First-principles data

Within rev-vdW-DF2, HfTiS2Se2 [P-3m1] (remark: without LO-TO splitting) is found to have a highest Γ-point phonon frequency of 333 cm-1.

TaV₂C₂ [Immm, No. 71] was studied in PBEsol (remark: without LO-TO splitting), where its highest Γ-point phonon frequency equals 727 cm-1.